Computed values

the intermediate of the Ge(SiH3)(OH)2-SiH3 + HF reaction (SiGe cluster model, Ge–Si cleavage, in water) (2 further explicit waters, etchant at 1 mol/L, direct path with no adduct; at this point: with the bond broken and a new group on the center) was studied in ωB97M-V/SMD//B3LYP-D4, where its intrinsic atomic orbital charge on the central Ge equals 1.37 e, its intrinsic atomic orbital charge on the leaving Si equals -0.21 e and its Ge-F Wiberg bond order (new bond) equals 0.60.

the intermediate in the aqueous oxidation of the Ge-Ge bond of Ge(OH)3-GeH3 (a cluster model of germanium) by H2O2 with HCl (3 further explicit waters, etchant at 1 mol/L, its parts already together, multistep oxidation; at this point: with the bond broken and nothing in its place) was studied in ωB97M-V/SMD//B3LYP-D4, where its intrinsic atomic orbital charge on the central Ge equals 0.85 e and its intrinsic atomic orbital charge on the leaving Ge equals 0.65 e.